Computed values

Formula & Symmetry & Case & Functional & Remark & Surface formation energy [J/m^2] \\
\hline
ordered Sn0.5Si0.5O2 & #31 & (100) surface plane, 7.5 Å thick & GGA-PBEsol & doubtful: it includes the strain energy of another functional's geometry & 1.84 \\
Ga2InB2P5 & #119 & (100) surface plane, 7.2 Å thick & PBE+D3(BJ) & doubtful: it includes the strain energy of another functional's geometry & 1.02 \\
scheelite-type YVO4 & I41/a & (001) surface, 11.1 Å film & GGA-PBE & doubtful: it includes the strain energy of another functional's geometry & 0.71 \\
D03 triiron aluminide & - & (110) surface plane, 4.0 Å thick & MACE-MPA-0 (machine-learned potential) & - & 1.97 \\
FeB-type titanium monosilicide & - & (001) surface plane, 5.0 Å thick & LDA & - & 2.81 \\
ordered NaBr0.5Cl0.5 & #123 & (110) surface plane, 14.4 Å thick & PBE+D3(BJ) & doubtful: it includes the strain energy of another functional's geometry & 0.27 \\
NbZrC2 & #166 & (11-20) surface plane, 8.0 Å thick & optB88-vdW & doubtful: it includes the strain energy of another functional's geometry & 3.31 \\
Ga3InAsPSb2 & #8 & (010) surface plane, 4.2 Å thick & r²SCAN & doubtful: it includes the strain energy of another functional's geometry & 0.45 \\
CoFe & Pm-3m & (110) surface, 9.9 Å film & GGA-PBEsol & - & 2.61 \\
ZrSrO2 & #160 & (11-20) surface plane, 7.3 Å thick & WC & doubtful: it includes the strain energy of another functional's geometry & 0.49 \\
NbTiGe4 & #22 & (110) surface plane, 8.6 Å thick & r²SCAN & doubtful: it includes the strain energy of another functional's geometry & 1.84 \\
InCu3O2 & R-3m & (0001) surface, 6.5 Å film & SevenNet-l3i5 (machine-learned potential) & - & 0.16 \\
Ga2Al3AsSb4 & Imm2 & (100) surface, 8.7 Å film & GGA-PBE & - & 0.51 \\
ordered Zr0.5Ti0.5S2 & #11 & (010) surface plane, 3.7 Å thick & r²SCAN & doubtful: it includes the strain energy of another functional's geometry & 0.24 \\
Zr4CN3 & C2/m & (010) surface, 8.1 Å film & rVV10 & doubtful: it includes the strain energy of another functional's geometry & 3.06 \\
sodium zinc antimonide (NaZnSb) & #129 & (100) surface plane, 6.6 Å thick & PET-OMat-S (machine-learned potential) & - & 0.30 \\
rutile vanadium(IV) oxide & - & (001) surface plane, 7.1 Å thick & GGA-PBE & - & 1.25 \\
SnCu2Au & #63 & (110) surface plane, 10.0 Å thick & GGA-PBEsol & - & 0.79 \\
BeLiP & #129 & (100) surface plane, 9.0 Å thick & SevenNet-l3i5+D3(BJ) (machine-learned potential) & - & 1.14 \\
L10 CuAu & - & (110) surface plane, 12.3 Å thick & GGA-PBE & - & 1.09 \\
Al3PAsSb & #156 & (11-20) surface plane, 4.1 Å thick & MACE-MPA-0 (machine-learned potential) & - & 0.51 \\
PtPdZn2 & Pmmm & (110) surface, 8.7 Å film & GGA-PBEsol & - & 1.51 \\
thallium indium selenide (TlInSe2) & #140 & (101) surface plane, 7.6 Å thick & r2SCAN+rVV10 & doubtful: it includes the strain energy of another functional's geometry & 0.63 \\
TaHfB2 & #123 & (110) surface plane, 7.0 Å thick & r²SCAN & - & 2.34 \\
bcc radium & - & (110) surface plane, 14.3 Å thick & r²SCAN & - & 0.27 \\
GaAl3PAs3 & R3m & (11-20) surface, 4.0 Å film & PBE+D3(BJ) & doubtful: it includes the strain energy of another functional's geometry & 0.83 \\
CuMgSe2 & #31 & (100) surface plane, 4.0 Å thick & GGA-PBEsol & - & 0.37 \\
ZrRuSi2 & Pmc21 & (010) surface, 21.2 Å film & PET-OMat-S (machine-learned potential) & - & 2.14 \\
NbP & I41md & (110) surface, 5.9 Å film & TPSS & doubtful: it includes the strain energy of another functional's geometry & 2.29 \\
SiGe2N4 & #11 & (010) surface plane, 7.6 Å thick & PBEsol+D3 & doubtful: it includes the strain energy of another functional's geometry & 2.57 \\
GaInNSb & #160 & (11-20) surface plane, 9.7 Å thick & PW91 & - & 0.29 \\
SrCuO2 & Cmcm & (001) surface, 8.0 Å film & GGA-PBE & - & 0.70 \\